Crystal  Space group  Method  Root-mean-square band velocity at EF [10⁵ m/s]  Plasma energy along the a direction [eV]  Plasma frequency along the b axis [eV]  Unscreened plasma frequency along c [eV]
RuPt3  P4/nmm  r²SCAN  4.42  7.64  7.64  4.82